| compound | symmetry | system | method | remark | result |
|---|---|---|---|---|---|
| BaPtBiO6 | P312 | neutral Pt interstitial, 27-atom cell | DFT (r2SCAN) | - | electronic DOS in a window of about ±0.4 eV centered on the Fermi energy 0.280 states/eV per atom |
| Ga₂Al₁₀As₇PSb₄ | No. 8 | - | PET-MAD-S 1.6 (machine-learned potential) | - | polycrystalline longitudinal elastic wave velocity v_l 5.180 km s⁻¹; transverse wave speed c_T in a polycrystalline solid 2.937 km s⁻¹; θ_D from elastic constants 333.3 K |
| MnCo2Al | Fm-3m | - | SevenNet-l3i5 (machine-learned potential) | - | volume 11.6 A^3/atom |
| (110)-oriented Mg₂RhAu surface | No. 123 | 11.4 Å thick | DFT (r2SCAN) | - | electronic DOS in a window of about ±0.2 eV centered on the Fermi energy 0.336 states/eV per atom |
| (001)-oriented Cr₂Co surface | No. 139 | 11.1 Å thick | DFT (r2SCAN) | - | average nearest-neighbor distance 2.423 angstrom; slab thickness between the outermost nuclei 9.082 angstrom; min. internuclear distance 2.423 angstrom |
| Zn2Ga2Al3 | P-1 | neutral Ga vacancy, 28-atom cell, from the pure elements | hybrid DFT (HSE06) | doubtful: it includes the strain energy of another functional's geometry | formation energy 0.16 eV |
| Zr₂Ti₂NbN₅ | No. 166 | tin-for-niobium substitution (Sn_Nb), 1 in every 4 substituted | PET-MAD-S 1.6 (machine-learned potential) | - | energy of substitution 4.59 eV |
| BaMg2AgSi | I4mm | - | DFT (LDA) | - | electronic DOS in a window of about ±0.2 eV centered on the Fermi energy 0.449 states/eV per atom |
| Mn₂CoFe₃ | No. 164 | - | DFT (PBEsol) | - | computed VBM–CBM gap 0.00 eV |
| CaRhN | No. 123 | fluorine-for-nitrogen substitution (F_N), 1 in every 8 substituted | DFT (r2SCAN) | - | cell length a 3.585 angstrom; c-axis length 3.788 angstrom; average distance from the dopant site to its 2 nearest neighbors 2.037 angstrom; relative change in volume per atom 0.899 % |
| Ti₄AuAsN₂ | No. 187 | tin-for-arsenic substitution (Sn_As), 1 in every 4 substituted | DFT (r2SCAN) | - | energy of substitution 1.86 eV |
| W3MoS3Te5 | P1 | Sb substituting for S (site 3 of 3), 1 in 6 | r2SCAN+rVV10 | - | cell length a 3.424 angstrom; b-axis length 5.925 angstrom; c-axis length 14.22 angstrom; average distance from the dopant site to its 3 nearest neighbors 2.736 angstrom; relative change in volume per atom 1.852 % |
| AgIn₄ | No. 87 | - | DFT (PBEsol) | - | volume 23.3 A^3/atom |
| Sr₂Pd₄CuGe₃ | No. 115 | neutral germanium-on-palladium antisite (Ge_Pd) (site 3 of 3), 30-atom simulation cell | r2SCAN+SOC | - | electronic DOS in a window of about ±0.4 eV centered on the Fermi energy 0.467 states/eV per atom |
| Hg₅O₄Br₂ | No. 72 | indium-for-mercury substitution (In_Hg) (site 1 of 3), 1 in every 20 substituted | mBEEF | doubtful: it includes the strain energy of another functional's geometry | energy of substitution -2.55 eV |
| ordered Hf₀.₅Zr₀.₅GeAs | No. 99 | neutral vacant arsenic site (Va_As) (9-fold site), 24-atom simulation cell | DFT (r2SCAN) | - | mean radial displacement of the defect's first coordination shell (positive outward) 0.020 angstrom; max. displacement of host atoms 0.104 angstrom |
| Fe₄Pt₂Ni | No. 107 | - | PBEsol+DMFT | - | long-time d-shell moment in the paramagnet (maximum over sites) 2.210 μB; largest unscreened (instantaneous) d-shell local moment 2.579 μB |
| TaIrSi | No. 62 | neutral iridium-on-silicon antisite (Ir_Si), 24-atom simulation cell | BLYP | - | electronic DOS in a window of about ±0.4 eV centered on the Fermi energy 0.411 states/eV per atom |
| Sc4CP2 | Pbam | (100) surface, 12.9 Å film | SCAN+rVV10 | - | electronic DOS in a window of about ±0.2 eV centered on the Fermi energy 0.750 states/eV per atom |
| ordered GaAs₀.₈Sb₀.₂ | No. 82 | - | PET-OMat-S+D3(BJ) (machine-learned potential) | - | elastic stiffness constant C44 49.02 GPa; Poisson's ratio ν_H in the Hill approximation 0.247; Vickers hardness H_V from an empirical formula 5.713 GPa; polycrystalline longitudinal elastic wave velocity v_l 4.599 km s⁻¹; transverse wave speed c_T in a polycrystalline solid 2.667 km s⁻¹; θ_D from elastic constants 305.3 K |
| Zr₅Te₆ | No. 164 | titanium-for-zirconium substitution (Ti_Zr) (site 4 of 4), 1 in every 15 substituted | SOGGA | - | electronic DOS in a window of about ±0.4 eV centered on the Fermi energy 0.590 states/eV per atom |
| MgScHfFe | No. 99 | neutral hafnium interstitial (Hfᵢ), 32-atom simulation cell | DFT (r2SCAN) | doubtful: a label or description may not fit the structure that was computed | electronic DOS in a window of about ±0.4 eV centered on the Fermi energy 0.704 states/eV per atom |
| BaTiS₄ | No. 15 | - | DFT (r2SCAN) | - | computed largest energy gap near the Fermi level 1.602 eV; computed highest occupied to lowest unoccupied eigenvalue gap 1.602 eV |
| (100)-oriented SnGe₄Si surface | No. 119 | 8.2 Å slab, dangling bonds saturated with H | LAK | - | ionization potential (IP) 4.49 eV |